Computed values

Compound; Case; Method; Remark; Overall barrier (largest rise from any state to a later one, desorption included) [eV]
hydroxylated alpha-Al2O3 (0001) surface with 15.3 bridging OH groups per square nanometre; "reaction O-AlBr2* + H2O → O-AlBr(OH)* + HBr (co-reactant's ligand exchange; following O-H* + AlBr3 → O-AlBr2* + HBr; the grafted Al is bonded to one O and two OH of the surface), 1.37 nm² surface cell"; rev-vdW-DF2//r2SCAN+rVV10; "r2SCAN+rVV10 missed its lab check on barriers; a lower path may exist; other bonds change too; the saddle may be that of another motion"; 0.89